First-principles data

r²SCAN predicts that a Pd atom occupying a Co lattice site (Pd_Co) in TiCo [Pm-3m] (sublattice concentration 1/16) has an average DOS within approximately ±0.4 eV of the Fermi level of 0.711 states/eV per atom, a spin polarization near EF of 53.41 % and a highest spin moment of any atom of 1.334 μB.
HISS+SOC gives SrRh₂Ga₂(100) [I4/mmm] (thickness t = 6.5 Å) (remark: doubtful: it includes the strain energy of another functional's geometry) a surface energy per unit area of 1.43 J/m².
GGA-PBEsol predicts that Ca₃PdZn₈ [C2/m] (remark: doubtful: it relaxed to a cell whose proportions differ from the given one's by over 8%) has a B0 of 70 GPa.
LDA predicts that AuAl₈(001) [I4/mmm] (thickness t = 8.0 Å) (remark: doubtful: it includes the strain energy of another functional's geometry) has a surface energy per unit area of 1.12 J/m².
r²SCAN predicts that Mg2Sc2Ir4B [I4/mmm] has a lattice parameter a of 6.023 Å and a lattice parameter c of 7.524 Å.
r²SCAN gives Sc₂BiSe(10-10) [R-3m] (thickness t = 4.6 Å) an average nearest-neighbour interatomic distance of 2.769 Å, a vertical distance between the film's topmost and bottommost nuclei of 4.317 Å and a closest atom–atom distance of 2.619 Å.
GGA-PBEsol predicts that LaY4Se5 [R-3m] has a C33 of 106.0 GPa, a C44 of 69.34 GPa, a Poisson's ratio (Hill) of 0.316, a polycrystalline longitudinal sound velocity of 4.618 km/s, a shear sound speed (polycrystalline) of 2.398 km/s and a ΘD (elastic) of 277.6 K.
r²SCAN predicts that a neutral Si antisite on the Rh site (Si_Rh) in La₂RhSi₃ [P6/mmm] (24-atom supercell, referenced to the pure elements) has a formation energy E_f of 1.55 eV.
r2SCAN+D3(BJ)-ATM+SOC gives WMo₂C₃ [P-62m] an average DOS within approximately ±0.4 eV of the Fermi level of 0.196 states/eV per atom.
PBEsol+DMFT gives FeSi2 [P4/mmm] a max. long-lived d moment (PM state) of 0.178 μB, a max. instantaneous d moment of 1.573 μB and a mass enhancement m*/m of 1.353.
HSE03 predicts that a neutral Mg-on-Ru antisite in Mg3Ru3Ga2B [P-62m] (27-atom cell) has an average DOS within approximately ±0.4 eV of the Fermi level of 0.263 states/eV per atom.
GGA-PBEsol gives an As atom occupying a S lattice site (As_S) (site 1 of 2) in scandium sesquisulfide [Fddd] (sublattice concentration 1/24) a substitution energy E_sub of 2.94 eV.
HISS predicts that ZrPd2Sb [P63/mmc] has an average DOS within approximately ±0.4 eV of the Fermi level of 0.409 states/eV per atom.
HSE gives the (001) surface of LuSn2 [Cmcm] (8.5 Å film) a vacuum work function of 3.99 eV.
HISS gives TiVO₄(100) [I4₁md] (thickness t = 9.7 Å) a VBM depth below vacuum of 6.25 eV.
HSE predicts that a neutral Zn antisite on the Au site (Zn_Au) in IrAu₂Zn₅ [C2/m] (32-atom host supercell) has an average DOS within approximately ±0.4 eV of the Fermi level of 0.235 states/eV per atom.
HSE12 predicts that TiTaNi2Al2Si2 [Pmm2] has a B0 of 147 GPa.
RS-DDH predicts that a neutral Ga antisite on the In site (Ga_In) in ordered In₀.₂₅Ga₀.₇₅P₀.₅As₀.₅ [P-4m2] (32-atom host supercell) has a computed largest energy gap near the Fermi level of 1.272 eV and a computed highest occupied to lowest unoccupied eigenvalue gap of 1.272 eV.
LDA gives the (100) surface of ZnTe [P42/mnm] (11.1 Å film) an EA of 4.04 eV. Experimentally, ZnTe (zincblende, F-43m) has an electron affinity of 3.53 eV.
r²SCAN predicts that a neutral Ge monovacancy (V_Ge) (site 6 of 7) in Ge₇Si₄C [Cm] (36-atom supercell, referenced to the pure elements) has a formation energy E_f of 3.31 eV.
mBEEF gives a neutral H interstitial (Hᵢ) in Cu₄Al₃ [R-3] (28-atom host supercell) an average DOS within approximately ±0.4 eV of the Fermi level of 0.215 states/eV per atom.
HSE03 predicts that the (10-10) surface of ScRhAs [P-62m] (17.0 Å film) has a computed band gap of 0.00 eV.
r2SCAN+rVV10 predicts that Ti₄SnC₂Se(11-20) [P-6m2] (thickness t = 6.4 Å) has an average DOS within approximately ±0.2 eV of the Fermi level of 0.630 states/eV per atom.
BEEF-vdW gives a Zr atom occupying a Hf lattice site (Zr_Hf) in CaHf₂Ir₂ [I4/mmm] (sublattice concentration 1/10) an average DOS within approximately ±0.4 eV of the Fermi level of 0.610 states/eV per atom.
MACE-MPA-0 (machine-learned potential) predicts that a neutral Mg monovacancy (V_Mg) in MgY₂SiO₆ [R-3] (40-atom supercell, referenced to the pure elements) has a formation energy E_f of 6.22 eV.
r²SCAN gives CaNi₃Si₂ [P6/mmm] an average DOS within approximately ±0.4 eV of the Fermi level of 0.532 states/eV per atom.
r²SCAN gives a Sb atom occupying a Sn lattice site (Sb_Sn) in SnGe₉Si₂ [P-4m2] (sublattice concentration 1/4) (remark: doubtful) a substitution energy E_sub of 0.62 eV.
B1WC predicts that Cd substituting for Hg in Mg2HgS3 [Fdd2] (12.5% Cd) has a computed largest energy gap near the Fermi level of 2.763 eV and a computed highest occupied to lowest unoccupied eigenvalue gap of 2.763 eV.
r2SCAN+SOC predicts that Ba₂Pt₆GaAs(11-20) [R-3m] (thickness t = 13.4 Å) (remark: doubtful: it includes the strain energy of another functional's geometry) has a surface energy per unit area of 0.95 J/m².
GGA-PBEsol predicts that Li substituting for Mg (13-fold site) in Mg4CuIn [C2/c] (1 in 16) has an average DOS within approximately ±0.4 eV of the Fermi level of 0.362 states/eV per atom.
LDA predicts that a neutral Ir monovacancy (V_Ir) (next to 10 Ir and 2 Pt) in Ir₇Pt [Fm-3m] (32-atom cell, Ir-rich growth conditions) has a formation energy E_f of 1.55 eV.
HSE06+BSE gives H₃SBr [R3m] a lowest direct exciton binding energy of 0.800 eV, an EX (lowest bright state) of 4.972 eV and a n at 589 nm including e–h interaction of 2.184.